Compound	Space group	Functional	Result
SnGe3O8	P2	DFT-PBEsol	average distance from Sn to its 6 nearest neighbors 2.050 Å; average distance from Ge to its 6 nearest neighbors 1.915 Å
SnZrHf₂Pb₄O₁₂	#38	DFT-PBEsol	average distance from Sn to its 6 nearest neighbors 2.065 Å
SnZr₂GeO₈	#10	DFT-PBEsol	average distance from Sn to its 6 nearest neighbors 2.073 Å; average distance from Zr to its 6 nearest neighbors 2.085 Å
SnPb3SSe2Te	Pmmm	DFT-PBEsol	average distance from Sn to its 6 nearest neighbors 3.026 Å
Sn₂TiSiO₈	#12	DFT-PBE	average distance from Sn to its 6 nearest neighbors 2.074 Å
SnGe₂SiO₈	#2	DFT-PBEsol	average distance from Sn to its 6 nearest neighbors 2.030 Å
zinc metastannate	#12	DFT-PBEsol	average distance from Sn to its 6 nearest neighbors 2.082 Å